r2SCAN+rVV10//rev-vdW-DF2 predicts that hydrogen loss from adsorbed CH₃CH₂OH (CH₃CH₂OH* → CH₂CH₂OH* + H*) on the Ru(0001) slab carrying 1.9 preadsorbed C5H4Me groups per nm² (in-plane cell area 1.59 nm²) (remark: the same calculation in rev-vdW-DF2 missed its lab check on clean surfaces' barriers; any barrier to entering the layer is left out) has a saddle-point energy with respect to the gaseous reactant of 0.02 eV.